## zinc-blende copper(I) chloride (space group F4̄3m, cubic), +1% axial strain in the [001] direction
GFN1-xTB (tight binding) results
E_strain: 0.133 meV/atom
uniaxial stress (tension positive): 0.212 GPa

## LiNbO₃ (lithium niobate) (space group Cmcm, orthorhombic)
RPBE results
energy difference ΔE with respect to the R3c phase: 55.64 meV/atom

## beta-gallium nitride
GFN1-xTB (tight binding) results
E − E_WZ: -10.90 meV/atom

## ordered Ge₀.₁₂₅Si₀.₈₇₅ (space group Amm2, orthorhombic), (100) in-plane biaxial strain of +0.5%
PBEsol results
d_max from Si to its first coordination shell: 2.405 angstrom

## Pb₂TiSnO₆ (space group Pmm2, orthorhombic)
MACE-MPA-0 (machine-learned potential) results
volume: 13.7 Å³/atom

## ZnGeO₂ (space group Cmc2₁, orthorhombic)
LDA results
average electron effective mass: 0.34 m0

## In₂Sb₂SeSTe₄ (space group Imm2, orthorhombic)
PET-OMat-S (machine-learned potential) results
heat of formation: -0.13 eV/atom

## CuPt-ordered In₀.₅Ga₀.₅Sb, +2% axial strain in the [112̄0] direction
PBE results
remark: doubtful: it includes the strain energy of another functional's geometry
E_strain: -1.740 meV/atom

## AgAsNF (space group R3m, rhombohedral)
PBE+D3(BJ) results
volume: 13.5 Å³/atom

## PtCoGeSi (space group P21/m)
PBEsol results
heat of formation: -0.58 eV/atom

## ScYOsMg (space group F4̄3m, cubic)
PBEsol results
volume: 19.7 Å³/atom

## Ga₂AlNSb₂ (space group Imm2, orthorhombic)
PET-OMat-S (machine-learned potential) results
lowest optical-branch frequency at the BZ center (negative for an imaginary mode): 23.94 cm⁻¹